Cs$_6$OS$_2$ (space group P2$_1$/c) by r2SCAN+rVV10 → electron effective mass 0.47 m0
Na4OI2 (space group I4/mmm) by r2SCAN → electron effective mass 0.30 m0
C9H14ClNO4S2 (space group P-1) by r2SCAN+rVV10 → electron effective mass 3.80 m0
PdLaF$_6$ (space group P$\bar{1}$) by r2SCAN → electron effective mass 6.90 m0
SmRb$_3$P$_2$S$_8$ (space group P2$_1$) by r2SCAN+rVV10 → electron effective mass 0.95 m0
CoRbO$_2$ (space group I$\bar{4}$2d) by r2SCAN+U → electron effective mass 2.40 m0
CrNaGeSe$_3$ (space group P2$_1$/m) by r2SCAN+rVV10 → electron effective mass 0.96 m0
Cs2Ag2ZrSe2S2 (space group C2) by r2SCAN+rVV10 → electron effective mass 0.62 m0
Cd$_2$AsO$_4$F (space group C2/c) by r2SCAN → electron effective mass 0.34 m0
Rh$_2$S$_2$IBr (space group Cm) by r2SCAN+rVV10 → electron effective mass 0.49 m0
MnPbCs$_2$Cl$_6$ (space group Fm$\bar{3}$m) by r2SCAN+U+rVV10 → electron effective mass 0.60 m0
PuInRb$_2$Cl$_6$ (space group P2$_1$/c) by r2SCAN+rVV10 → electron effective mass 24.00 m0